Simulation summary

| Formula | Space group | System | Theory | Remark | net magnetic moment μ [μ_B/atom] |
|---|---|---|---|---|---|
| Mo$_2$InGaO$_8$ | No. 5 | - | DFT-r2SCAN | - | 0.17 |
| Rh$_2$Co | - | film with its surfaces parallel to the (0001) planes, slab thickness ca. 13 Å, Miller indices {111} in the underlying cubic lattice, Ir substitution at the outermost Rh positions | DFT-PBEsol | - | 0.60 |
| (100) K2RuCl4Br2 surface | I4/mmm | film thickness 10.4 Å | vdW-DF-C09 | - | 0.22 |
| NbMnAs | No. 189 | (10$\bar{1}$0)-oriented surface, film thickness 5.6 Å | DFT-PBEsol | not the ground state | 0.80 |
| rock-salt DyS | - | - | r2SCAN+SOC | not the ground state | 2.21 |
| Tl$_2$ReBr$_6$ | No. 12 | nanosheet, thickness 1 layer | vdW-DF2 | not the ground state | 0.33 |
| Ti$_2$CrIr | No. 225 | (110)-oriented surface, film thickness 6.4 Å | DFT-PBEsol | - | 0.44 |
| Co$_2$Pd$_2$Ni$_3$ | No. 44 | (100)-oriented surface, film thickness 3.9 Å | DFT-PBEsol | - | 1.01 |